K3TaNb2O9 (Cmmm), +0.5% strain applied along the [010] axis
functional: PET-OMat-S+D3(BJ) (machine-learned potential)
elastic strain energy: 0.265 meV per atom
σ (uniaxial, tension positive): 1.290 GPa

ordered In0.5Ga1.5O3 (Cm), +2.25% strain along [010], no Poisson relaxation
functional: GFN1-xTB (tight binding)
elastic strain energy: 4.122 meV per atom
σ (uniaxial, tension positive): 4.831 GPa

CaMg2As2 (P-3m1), -0.8% biaxial strain in the (0001) plane
functional: PBE+D4
remark: doubtful: the cell isn't fully relaxed
elastic strain energy: -1.138 meV per atom
mean biaxial stress (tension positive): -0.907 GPa

Ruddlesden-Popper Sr2ZrO4 (I4/mmm), -2.4% strain applied along the [001] axis
functional: DFT (LDA)
elastic strain energy: 6.483 meV per atom
σ (uniaxial, tension positive): -5.739 GPa